Calculated properties

[HSE] sarabauite (CaSb₁₀O₁₀S₆): theoretical band gap = 2.50 eV
[r²SCAN+rVV10] H1 Sc1 Se2 (Pmn2₁, No. 31): electron effective mass along c = 0.53 m_e, m_e*[100] = 1.3 m_e, electron effective mass along the b axis = 6.3 m_e
[HSE] barium diselenide (C2/c, No. 15): theoretical smallest valence-to-conduction band separation at the same k-point = 1.72 eV, theoretical energy gap including spin-orbit interaction = 1.60 eV
[HSE] 51R-carborundum: theoretical smallest valence-to-conduction band separation at the same k-point = 4.17 eV, theoretical energy gap including spin-orbit interaction = 2.92 eV [expt.: SiC (cubic, F-43m): smallest direct gap = 6.0 eV (300 K); SiC (α (hexagonal), P63mc): band gap = 3.0 eV]
[r²SCAN shifted to the HSE06 gap] Cu2 F8 Na1 Rb1 (I-4, No. 82): n_∞ = 1.63, optical dielectric constant = 2.66, n at 589 nm = 1.67, double refraction at long wavelengths = 0.329, 589 nm birefringence = 0.374, Abbe number V_d = 19
[r²SCAN] Ta2MoMn (Fm-3m): reflectivity at 450 nm = 59 %, reflectivity at 550 nm = 53 %, reflectivity at 633 nm = 52 %, reflectivity at 650 nm = 52 %
[r²SCAN] Al3 Sc1 Y2 (P4/mmm, No. 123): shear modulus of elasticity = 41.7 GPa, Young's modulus = 104 GPa, transverse contraction ratio = 0.25, D_calc = 3.83 g/cm^3, bulk modulus = 69.5 GPa, A^U = 3.5
[r²SCAN] Ba1 Co2 Gd1 O5 (P4/mmm, No. 123): T_CW = -25 K
[r²SCAN+rVV10] Cs2 Ni1 Se4 Ta1 (C2/c, No. 15): occupied Se 4p band center relative to the valence band maximum = -2.88 eV
[r²SCAN] La8Co3Ir (Cm): D(E_F) = 0.71 per eV per atom
[r²SCAN shifted to the HSE06 gap] F8 Np1 Pb1 Tl2 (I-4m2, No. 119): n_∞ = 1.73, optical dielectric constant = 3.00, n at 589 nm = 1.76, double refraction at long wavelengths = 0.000, 589 nm birefringence = 0.000, Abbe number V_d = 39
[r²SCAN] Ca1 O7 Ti2 Zr1 (P-1, No. 2): K/μ = 1.89, longitudinal acoustic velocity = 8.18 km s⁻¹, transverse sound velocity = 4.55 km s⁻¹, mean acoustic wave velocity = 5.07 km s⁻¹, θ_D = 668 K, glass limit of κ_lat = 1.9 W/m·K